First-principles data

In-Ga-Zn oxide (amorphous, 4:1:1 metal atomic ratio), O atom (of a hydroxyl; neighbours In at 2.28 Å (which has 6 O), In at 2.41 Å (6 O), In at 2.48 Å (6 O); H at 0.965 Å; 0.97 Å from the defect) at interstitial H (charge +1; as a hydroxyl; nearest metals In at 2.7 Å, Zn at 2.7 Å, Zn at 2.8 Å, In at 2.8 Å and In at 2.9 Å) by HSE06 ΔSCF on r2SCAN geometries (remark: a learned potential made the glass; without the cell's charged background, about 0.2 eV higher per unit of positive charge) → O 1s core-level shift (CLS) from the mean O binding energy in the pristine film 1.64 eV
indium gallium oxide (amorphous, 1 In per 1 Ga), O atom (of a hydroxyl; neighbours Ga at 2.09 Å (which has 4 O), In at 2.40 Å (6 O), In at 2.40 Å (6 O); H at 0.973 Å; 0.97 Å from the defect) at interstitial H (charge -1; as a hydroxyl; nearest metals Ga at 2.6 Å, In at 2.6 Å, In at 2.6 Å, Ga at 3.1 Å and In at 3.2 Å) by LAK ΔSCF on r2SCAN geometries (remark: a learned potential made the glass; it may ionize in a larger cell; metals trap two of the electrons, and in HSE06 such forms are almost never as stable as charge +1; includes a lasting rearrangement of the glass; without the cell's charged background, about 0.2 eV higher per unit of positive charge) → O 1s core-level shift (CLS) from the mean O binding energy in the pristine film 0.80 eV
TMS-functionalized α-cristobalite SiO2(101) with 2.4 O-TMS and 2.4 OH per nm², O atom (in CH2O; bonded to C, and to Si of the surface; accepting an H bond from O) of reacted HCHO (turned into C2H5O (with CH3 from the slab, on Si)), adsorption density 0.61 nm⁻² by HSE06 ΔSCF on r2SCAN+rVV10 geometries (remark: not checked against measurements; one of several forms of this termination; other products may be lower) → O 1s binding energy shift relative to O bonded to C in gas-phase HCHO -2.29 eV
amorphous HfO2 on an amorphous SiO2 substrate, O atom (bonded to 4 Hf at 2.03 to 2.69 Å; 4.5 Å from the defect's centre; 5.3 Å into the amorphous HfO2 from the interface) at interstitial H (charge -1; 2.9 Å into the amorphous HfO2 from the interface) in a stack by HSE06 ΔSCF (remark: atoms' shifts narrowly missed their lab check; one small model of the interface; includes a wider rearrangement of the stack) → O 1s core-level shift relative to the same atom in the defect-free structure -0.60 eV
amorphous HfO2 on amorphous InGaZn4O7, O atom (bonded to 1 Al at 1.82 Å, 1 Ga at 1.89 Å and 1 In at 2.08 Å; bonded to the added Al; 3.3 Å into the amorphous InGaZn4O7 from the interface) at Al on Zn's site with added H (charge +2; 3.6 Å into the amorphous InGaZn4O7 from the interface) in a stack by PBEsol ΔSCF on HSE06 geometries (remark: atoms' shifts narrowly missed their lab check; one small model of the interface) → O 1s core-level shift relative to the same atom in the defect-free structure 1.14 eV, O 1s chemical shift due to initial-state effects, relative to the same atom in the defect-free system 0.88 eV, core-hole screening contribution to the O 1s shift with respect to the same atom in the absence of the defect 0.26 eV
monoclinic ZrO2 [P21/c], Os on Zr's site, charge -2, atom: O with 3 Zr at 2.13 to 2.29 Å and 1 Os at 2.32 Å, 2.3 Å from the defect by PBEsol ΔSCF on r2SCAN geometries (remark: such values missed their lab check) → ΔEB(O 1s) relative to the same site in the perfect lattice -0.65 eV, O 1s core-level binding energy shift relative to the average over O sites in the perfect crystal -0.43 eV
diamond(111), with one H on each top C atom, O atom (in ClMoO2; bonded to Mo; one of 2 alike) of the adsorbed product of the step C-H* + MoO2Cl2 → C-MoO2Cl* + HCl, adsorption density 1.14 nm⁻² by HSE06 ΔSCF on r2SCAN+rVV10 geometries (remark: not checked against measurements; the product may have lower forms; less sure, as electrons probably drifted into a level that the hole pulls down) → O 1s binding energy shift relative to O bonded to Mo in gas-phase MoO2Cl2 -3.33 eV
indium zinc oxide (amorphous, 5 In per 1 Zn), O atom (of a hydroxyl; neighbours In at 2.26 Å (which has 6 O), In at 2.30 Å (5 O), In at 2.33 Å (6 O); H at 1.007 Å; 1.01 Å from the defect) at interstitial H (charge +1; as a hydroxyl; nearest metals In at 2.6 Å, In at 2.7 Å, In at 2.8 Å, In at 2.9 Å and In at 3.0 Å) by HSE06 ΔSCF on r2SCAN geometries (remark: a learned potential made the glass; without the cell's charged background, about 0.2 eV higher per unit of positive charge) → O 1s core-level shift (CLS) from the mean O binding energy in the pristine film 1.25 eV
bare (0001) face of beta-Si3N4, O atom (bonded to N, and to Si of the surface) of intact adsorbed N2O, adsorption density 0.67 nm⁻² by r2SCAN ΔSCF on r2SCAN+rVV10 geometries (remark: not checked against measurements; the surface is metastable, as it has a lower form; less sure, as electrons probably drifted into a level that the hole pulls down) → O 1s binding energy shift relative to O bonded to N in gas-phase N2O -3.09 eV, screening contribution to the O 1s binding energy shift with respect to O bound to N in gaseous N2O -2.80 eV
indium gallium oxide (amorphous, 1 In per 2 Ga), O atom (neighbours Ga at 1.80 Å (which has 4 O), In at 2.07 Å (4 O), Ga at 2.21 Å (4 O); 2.54 Å from the defect) at an O vacancy holding two H (charge 0; as two H on metals; the missing O was bonded to 2 In and 1 Ga; nearest metals Ga at 1.9 Å, Ga at 2.7 Å, In at 2.9 Å, Ga at 3.2 Å and In at 3.3 Å) by r2SCAN ΔSCF (remark: not checked against measurements; a learned potential made the glass) → O 1s core-level shift (CLS) from the mean O binding energy in the pristine film -0.96 eV
In-Ga-Zn oxide (amorphous, 1:2:1 metal atomic ratio), O atom (of a hydroxyl; neighbours Ga at 1.96 Å (which has 5 O), Zn at 2.06 Å (3 O); H at 0.969 Å; 0.97 Å from the defect) at interstitial H (charge -1; as a hydroxyl; nearest metals Zn at 2.5 Å, Ga at 2.5 Å, Ga at 2.6 Å, Zn at 2.9 Å and Ga at 3.1 Å) by LAK ΔSCF on r2SCAN geometries (remark: a learned potential made the glass; it may ionize in a larger cell; metals trap two of the electrons, and in HSE06 such forms are almost never as stable as charge +1; includes a lasting rearrangement of the glass; without the cell's charged background, about 0.2 eV higher per unit of positive charge) → O 1s core-level shift (CLS) from the mean O binding energy in the pristine film 0.41 eV
clean (110)-oriented GaAs surface, O atom (bonded to O, and to As of the surface) of intact adsorbed O3, adsorption density 0.74 nm⁻² by r2SCAN ΔSCF on r2SCAN+rVV10 geometries (remark: not checked against measurements; at best metastable, as a reacted form is lower; a bond of the surface opens; less sure, as electrons probably drifted into a level that the hole pulls down) → O 1s binding energy shift relative to O bonded to O in gas-phase O3 -4.67 eV, final-state term of the O 1s CLS (ref. O bound to O in gas-phase O3) -3.58 eV